bare diamond(100), with symmetric dimers (2×1), O atom (in C5H7O2; bonded to 2 C) of reacted acetylacetone (enol) (split into C5H7O2 (on C) and H (on C)), coverage 0.99 per nm² | r2SCAN+rVV10 (remark: other products may be lower) | shortest bond length O-C 1.44 Å | longest bond length O-C 1.47 Å | height above the adsorbate-free surface's top heavy atom 2.5 Å